Q: What does DFT (PBEsol) give for PbTiSe3 (Amm2)?
A: The formation energy is -0.7 eV atom⁻¹.

Task: estimate the hybrid DFT (HSE06) result for hexagonal SnNi2Sb (P-6m2) (remark: doubtful: it includes the strain energy of another functional's geometry).
Answer: formation energy -0.3 eV atom⁻¹

Task: estimate the DFT (PBEsol) result for monoclinic Bi2ZnO6 (C2/m).
Answer: formation energy -0.9 eV atom⁻¹

Task: estimate the GAM result for DyInCu3Au (R3m) (remark: doubtful: it includes the strain energy of another functional's geometry).
Answer: formation energy -0.2 eV atom⁻¹

Q: What does DFT (PBEsol) give for In3Al5Sb7As (R3m)?
A: The formation energy is -0.1 eV atom⁻¹.

Task: estimate the DFT (PBEsol) result for teepleite (Na2H4BO4Cl).
Answer: formation energy -1.7 eV atom⁻¹

Q: What does RPA@PBEsol give for hexagonal PdCo3 (P-6m2) (ferromagnetic configuration) (remark: doubtful: it includes the strain energy of another functional's geometry)?
A: The formation energy is 0.0 eV atom⁻¹.

Q: What does rVV10 give for HfWS3Se (R3m)?
A: The formation energy is -1.0 eV atom⁻¹.

Task: estimate the PBEsol+SOC result for monoclinic Tl2MgSiTeSe3 (Cm) (remark: doubtful: it includes the strain energy of another functional's geometry).
Answer: formation energy -0.5 eV atom⁻¹

Q: What does RPA@r2SCAN give for CsCl-type BaO?
A: The formation energy is -2.5 eV atom⁻¹.
When BaO (Fm-3m) is measured, the formation enthalpy is -133.4 kcal/mol (heat of oxidation per mole of metal).

Q: What does DFT (PBEsol) give for orthorhombic CuAgNi4 (Amm2)?
A: The formation energy is 0.2 eV atom⁻¹.

Q: What does PET-OMat-S (machine-learned potential) give for cubic Bi3Ga4N (Pm-3m)?
A: The formation energy is 0.6 eV atom⁻¹.

Q: What does DFT (r2SCAN) give for monoclinic Al5Rh2Ti (Cm)?
A: The formation energy is -0.6 eV atom⁻¹.

Task: estimate the SevenNet-l3i5 (machine-learned potential) result for cubic IrNbBa2O6 (Fm-3m).
Answer: formation energy -2.3 eV atom⁻¹

Q: What does MS-PBEl give for Pd5AuBi (P4/mmm)?
A: The formation energy is -0.1 eV atom⁻¹.

Q: What does BLYP give for orthorhombic ordered Ga0.625Al0.375Sb (Amm2) (remark: doubtful: it includes the strain energy of another functional's geometry)?
A: The formation energy is -0.3 eV atom⁻¹.